[r2SCAN+rVV10] SiOCH, modeled as methylated amorphous SiO₂ with 2.8 Si-CH₃ and 1.4 OH per nm², reaction OH* + PhCOOH → C7H5O2* + H2O (PhCOOH = benzoic acid), in-plane cell area 1.45 nm² (remark: one patch of a glass that a learned potential made; the slab may have a lower form): final-state (FS) bond length of the new Si–O bond = 1.64 Å